Simulation summary

GGA-PBE predicts that PbSe (Fm-3m) (on the lattice of CaSe) has an avg. NN distance rNN of 2.979 angstrom and a ⟨dNN⟩ (Pb site, 6-fold coordination) of 2.979 angstrom.

r²SCAN gives monoclinic BaBiO3 (C2/m) (+2.25% shear strain between [100] and [010]) an avg. NN distance rNN of 2.262 angstrom, a min. Ba–1NN distance of 2.700 angstrom and a distance from barium to the furthest atom in its first coordination sphere of 2.924 angstrom.

GGA-PBEsol predicts that LaCu5 (P6/mmm) (constrained to the LaCo5 lattice) has an avg. NN distance rNN of 2.494 angstrom and a d_avg (Cu site to first-shell neighbours) of 2.438 angstrom.

GGA-PBEsol predicts that TiWO5 (Amm2) (+4.5% shear deformation between [100] and [010]) has an avg. NN distance rNN of 1.884 angstrom, a min. W–1NN distance of 1.815 angstrom and a distance from tungsten to the furthest atom in its first coordination sphere of 2.001 angstrom.

GGA-PBEsol predicts that a 2D form of PdNb2S6 (biaxial strain ε∥ = -1%) has an avg. NN distance rNN of 2.383 angstrom, a separation of the outermost nuclei along the surface normal of 3.690 angstrom, a min. S–1NN distance of 2.317 angstrom and a distance from sulfur to the furthest atom in its first coordination sphere of 2.578 angstrom.

r²SCAN gives Cs2RbBiF6 (Fm-3m) ((001) biaxial strain, ε∥ = +1.6%, ε⊥ = 0) an avg. NN distance rNN of 2.551 angstrom, a min. Cs–1NN distance of 3.503 angstrom and a distance from cesium to the furthest atom in its first coordination sphere of 3.529 angstrom.

r²SCAN predicts that AgCuIn (I4mm) (+1% uniaxial strain along [001], other dimensions held) has an avg. NN distance rNN of 2.737 angstrom, a min. In–1NN distance of 2.780 angstrom and a distance from indium to the furthest atom in its first coordination sphere of 3.279 angstrom.

GGA-PBE gives a 2D form of BiSbSe3 an avg. NN distance rNN of 2.864 angstrom, a separation of the outermost nuclei along the surface normal of 7.001 angstrom, a cell parameter a of 4.122 angstrom, a cell parameter along the b axis of 7.154 angstrom and a d_avg (Se site to first-shell neighbours) of 2.955 angstrom.